Simulation summary

Task: estimate the GGA-PBEsol result for the (001) surface of indium(I) selenide (In₂Se) (Cmcm, no. 63) (d_slab = 9.0 Å).
Answer: surface energy 0.3 J/m²

Q: What does MS-PBEl give for the (100) surface of Cs2MgCl4 (I4/mmm) (10.1 Å film)?
A: The surface energy is 0.1 J/m².